First-principles data

DFT (PBEsol) gives W2MoSi6(001) surface in C222 (film thickness 6.6 Å) a work function of 4.45 eV. DFT (PBEsol) gives the (111) surface of L12 La3In in Pm-3m (11.7 Å film) a work function of 2.48 eV. DFT (PBEsol) gives InAlO3 in R32 a formation energy per atom of -2.32 eV per atom. DFT-LDA gives the (100) surface of RuCo2 in C2/m (9.0 Å film) (remark: doubtful: it includes the strain energy of another functional's geometry) an E_surf of 3.26 J m⁻². PET-OMat-S (machine-learned potential) gives W3MoGe2Si6 in Imm2 a bulk modulus of 200 GPa. DFT (PBEsol) predicts that HfTiSi4 in Amm2 has a density of states N(E) averaged over approximately EF ± 0.2 eV of 0.227 states/eV per atom. revPBE predicts that SnSiGe2 in P-4m2 (remark: doubtful: it includes the strain energy of another functional's geometry) has a ΔH_mix relative to SiGe (F-43m) and SnGe (F-43m) of 47.84 meV atom⁻¹. DFT (PBE) predicts that WHfO4 in Pmmm has a density of states N(E) averaged over approximately EF ± 0.4 eV of 0.493 states/eV per atom.